r2SCAN+rVV10+SOC run on B₂CTe (R3m, #160) (remark: doubtful: it includes the strain energy of another functional's geometry) finished: formation energy = 0.76 eV/atom
r2SCAN meta-GGA run on In₄GaP₅ (1 0 0) (Imm2, #44), 8.2 Å slab finished: calculated band gap = 1.55 eV [measured: bulk Ga0.2In0.8P (alloy, F-43m): band gap 1.54 eV (single crystal, 300 K, direct, absorption)]
DFT (PBEsol) run on nickel monosilicide, (001) thin film, ~14 Å thick, outermost Ni replaced by Co finished: mean distance to the nearest neighbour = 2.251 Å, height between the outermost atoms = 12.16 Å, distance from a replaced site to the nearest atom of the rest of the film = 2.211 Å
DFT (PBE) run on PbMg₂S₃O₁₂ (P6₃/m, #176), neutral point defect Hᵢ, pure-element reservoirs, 36-atom supercell finished: formation energy = 2.56 eV